DFT results

With DD-r2SCAN, we obtain for interstitial N in monoclinic HfO2 [P21/c] (net spin 0 μB at charge +1 and 1 μB at charge 0, in a metastable form at charge 0) (remark: depends on the cell's size; the carrier changes its orbital on the way; from an extrapolated curve; such barriers missed their lab check, and real ones can be far lower) a classical barrier for electron capture at charge state +1 (configuration-coordinate diagram) of 0.03 eV and a Marcus barrier for electron capture in charge state +1 of 0.05 eV.